Calculated properties

compound, symmetry, method, YGaO3–YAlO3 mixing energy (Pnma endmembers as reference) [meV/atom]
Y4Al3GaO12, P-1, r2SCAN meta-GGA, 5.053